{"compound": "Hf2SC MAX phase", "space_group": "P63/mmc", "method": "LDA", "D(E) averaged from about 0.2 eV below to about 0.2 eV above E_F [states/eV per atom]": 0.172}
{"compound": "Sc2AlSb3", "space_group": "P-6m2", "method": "PBEsol", "D(E) averaged from about 0.2 eV below to about 0.2 eV above E_F [states/eV per atom]": 0.320}
{"compound": "TaGe", "space_group": "P63/mmc", "system": "at 4 GPa, started as NiAs type", "method": "PBEsol", "D(E) averaged from about 0.2 eV below to about 0.2 eV above E_F [states/eV per atom]": 0.455, "Fermi velocity averaged over the Fermi surface [10⁵ m/s]": 5.770, "enthalpy difference with respect to the zincblende (ZB) structure [meV/atom]": -1477}
{"compound": "Pt3Al", "space_group": "Pm-3m", "system": "cell parameters taken from Pt3Ni", "method": "r2SCAN", "D(E) averaged from about 0.2 eV below to about 0.2 eV above E_F [states/eV per atom]": 0.623, "Fermi velocity averaged over the Fermi surface [10⁵ m/s]": 4.076}
{"compound": "V2IrNiSi2", "space_group": "R3m", "method": "PBEsol", "D(E) averaged from about 0.2 eV below to about 0.2 eV above E_F [states/eV per atom]": 0.769}
{"compound": "TiTaN2", "space_group": "P-6m2", "system": "under 2 GPa pressure", "method": "r2SCAN", "D(E) averaged from about 0.2 eV below to about 0.2 eV above E_F [states/eV per atom]": 0.430, "Fermi velocity averaged over the Fermi surface [10⁵ m/s]": 3.881}
{"compound": "hexagonal diamond tin", "space_group": "P63/mmc", "system": "starting from the P63/mmc structure", "method": "WC", "D(E) averaged from about 0.2 eV below to about 0.2 eV above E_F [states/eV per atom]": 0.055}
{"compound": "RuIr2", "space_group": "P-3m1", "method": "TPSS", "D(E) averaged from about 0.2 eV below to about 0.2 eV above E_F [states/eV per atom]": 0.908, "Fermi velocity averaged over the Fermi surface [10⁵ m/s]": 6.367}
{"compound": "B2 NiMn", "space_group": "Pm-3m", "method": "LDA+SOC", "D(E) averaged from about 0.2 eV below to about 0.2 eV above E_F [states/eV per atom]": 0.864, "Fermi velocity averaged over the Fermi surface [10⁵ m/s]": 2.756, "maximum local spin moment [μ_B]": 3.308}
{"compound": "Hf2ZrBC2", "space_group": "P3m1", "system": "+2% uniaxial strain along [0001]", "method": "SCAN", "D(E) averaged from about 0.2 eV below to about 0.2 eV above E_F [states/eV per atom]": 0.219}
{"compound": "WC", "space_group": "P63/mmc", "system": "at 10 GPa", "method": "r2SCAN", "D(E) averaged from about 0.2 eV below to about 0.2 eV above E_F [states/eV per atom]": 0.263}
{"compound": "Co2PtNiSi4", "space_group": "Pm", "method": "PBEsol", "D(E) averaged from about 0.2 eV below to about 0.2 eV above E_F [states/eV per atom]": 0.245}